PBEsol ΔSCF on r²SCAN+rVV10 geometries predicts that a Cl atom (bonded to Hf; Cl-Hf 2.32 Å; one of 2 alike) of intact adsorbed HfCl4 on amorphous SiO2 with 4.1 Si-CH3 per nm² (coverage 0.69 per nm²) (remark: its lab check passed, but had no case like this; one small patch, and a learned potential made the glass; at best metastable, as a reacted form is lower) has a BE(Cl 2p3/2) relative to E_vac of the surface prior to adsorption (single-line experimental calibration) of 203.67 eV. r²SCAN ΔSCF on r²SCAN+rVV10 geometries gives a Cl atom (bonded to In, and to Ru of the surface; one of 2 alike) of intact adsorbed InCl3 on Ru(0001) with one hcp-bound O atom per four top-layer Ru atoms (2×2 periodicity) (areal coverage of 0.99 per square nanometer) (remark: its lab check passed, but had no case like this; partly dissociated, with a bond stretched by over 18%; at best metastable, as a reacted form is lower) a Cl 2p3/2 core-level binding energy relative to E_F (calibrated against one experimental peak) of 197.50 eV. PBEsol ΔSCF on r²SCAN+rVV10 geometries gives a Cl atom (in Cl3Hf; bonded to Hf; one of 2 alike) of the adsorbed product of the step HfCl4 → HfCl3* + Cl* on uncovered (111) face of iridium (areal coverage of 0.98 per square nanometer) (remark: its lab check passed, but had no case like this; the product may have lower forms) a Cl 2p3/2 core-level binding energy relative to E_F (calibrated against one experimental peak) of 198.20 eV. HSE06 ΔSCF on r²SCAN+rVV10 geometries predicts that a Cl atom (bonded to Mo; one of 3 alike) of intact adsorbed MoOCl4 on hydroxylated α-Al₂O₃(0001) termination with 15.3 μ-OH/nm² (areal coverage of 0.73 per square nanometer) (remark: its lab check passed, but had no case like this; a bond of the surface opens; less sure, as electrons probably drifted into a level that the hole pulls down; a charge-transfer final state, so the main line may lie higher) has a BE(Cl 2p3/2) relative to E_vac of the surface prior to adsorption (single-line experimental calibration) of 202.92 eV.